First-principles data

Within r²SCAN, FeZrB metallic glass (atomic ratio Fe:Zr:B = 72:12:16) (remark: a learned potential made the glass) is found to have a density of 7.27 g/cm³.
amorphous C79B12H9 at 2.801 g/cm³ was studied in r2SCAN+rVV10 (remark: a learned potential made the glass; the glass is under strong stress), where its harmonic heat capacity (100 K) equals 0.0805 J/(g K), its harmonic heat capacity (150 K) equals 0.211 J/(g K), its harmonic heat capacity (200 K) equals 0.379 J/(g K), its harmonic heat capacity (250 K) equals 0.563 J/(g K), its harmonic heat capacity (300 K) equals 0.747 J/(g K) and its harmonic heat capacity (400 K) equals 1.08 J/(g K).
a-BC (atomic ratio B:C = 38:62, ρ = 3.042 g/cm³) was studied in r2SCAN+rVV10 (remark: a learned potential made the glass; the glass is under strong stress), where its harmonic heat capacity (100 K) equals 0.0897 J/(g K), its harmonic heat capacity (150 K) equals 0.238 J/(g K), its harmonic heat capacity (200 K) equals 0.423 J/(g K), its harmonic heat capacity (250 K) equals 0.619 J/(g K), its harmonic heat capacity (300 K) equals 0.809 J/(g K) and its harmonic heat capacity (400 K) equals 1.14 J/(g K).
Within HSE, As substituting for Si in a-Si₂N₂O (averaged over sites) (remark: this method missed its lab check in oxides; a learned potential made the glass; only 2 of 6 sites gave a value) is found to have a vertical level above valence band (charge -1 to 0) of 0.86 eV and a vertical level below conduction band (charge -1 to 0) of 3.84 eV.
Interstitial O in amorphous LaAlO3 (mean over sites) was studied in HSE (remark: this method failed its lab check; a learned potential made the glass), where its transition level above valence band (0/-2) equals 1.97 eV and its transition level below conduction band (0/-2) equals 3.29 eV.
amorphous Hf67Al27Zr6 oxide was studied in r2SCAN+rVV10 (remark: a learned potential made the glass), where its harmonic heat capacity (500 K) equals 0.387 J/(g K) and its harmonic heat capacity (600 K) equals 0.402 J/(g K).
amorphous Si11Ge5Se61Te23 was studied in r2SCAN with HSE06's shift (remark: a learned potential made the glass), where its refractive index at 1550 nm equals 2.793.
Within r2SCAN+rVV10, amorphous Ge73Ga18Ta9 oxide (remark: a learned potential made the glass) is found to have a mean Born charge (Ga) of 2.85 e, a mean Born charge (Ge) of 3.37 e, a mean Born charge (O) of -1.76 e and a mean Born charge (Ta) of 5.17 e.